{"formula": "Bi₂GaIn", "sg": "P4/mmm", "xc": "MS2", "D(E) averaged from about 0.2 eV below to about 0.2 eV above EF [states/eV per atom]": 0.546, "average band velocity magnitude at EF [10⁵ m/s]": 9.486}